Calculated properties

With ωB97X-D3(BJ), we obtain for the Mo(CO)5···CH3CH2I precursor complex on the gas-phase oxidative-addition pathway to Mo(C2H5)I(CO)5 (singlet) an entropy at 298 K and 1 bar relative to the separated reactants of -161.1 J/(mol K) and a total Hirshfeld charge on the first reactant's atoms of -0.22 e.